Calculated properties

## suspended 3-cation-layer-thick TiO2 membrane cut parallel to the (101) plane of anatase (I41/amd), bare
PBEsol on r²SCAN+rVV10 geometries results
remark: not checked against measurements; these methods wrongly put other TiO2 phases below rutile
ΔE vs. bulk rutile (P42/mnm): 164.1 meV per cation
relative energy of the corresponding bulk phase (bulk rutile, P42/mnm, taken as zero): -63.4 meV per cation